DFT results

Formula; Symmetry; Method; Heat of formation [eV per atom]; experimental value
Co₃Fe₂Ga; #164; r2SCAN; -0.24; -
Cu₂GaTe₃; #9; r2SCAN+rVV10; -0.24; -
Hg2SnSiAs4; I-4; r2SCAN+rVV10; -0.04; -
Lu₅S₂; #15; r2SCAN; -1.04; -
Li2SiF6; Fm-3m; PBE0; -3.07; Li2SiF6 (P321): formation enthalpy -704.4 kcal/mol (298 K)
La2MgGeO6; R-3; r2SCAN; -3.13; -
Bi₂Cs₂Pb; #12; r2SCAN+rVV10; -0.44; -
FeGaMnO₄; #74; r2SCAN; -1.92; -
NTh; #129; r2SCAN; -1.57; NTh (Fm-3m): formation enthalpy -90.6 kcal/mol (298 K, derived using literature Th3N4 formation enthalpy and assumed heat capacity change, N2 equilibrium pressure)
LaSc₃Te₆; #11; HSE06; -1.52; -
Hg₈Mg₈PbSe₃₂Zn₁₅; #81; HSEsol; -0.82; -
orthorhombic GeS; #62; optB86b-vdW; -0.34; formation enthalpy -69 kJ/mol, or -0.358 eV/atom (orthorhombic)
Bi2MoO6; Cmce; r2SCAN; -1.69; -
Co₅Ga₄Tc; #123; r2SCAN; -0.12; -
AgTa₂Te₄; #6; r2SCAN; -0.34; -
GaHg₃Mg₄; #123; r2SCAN; -0.20; -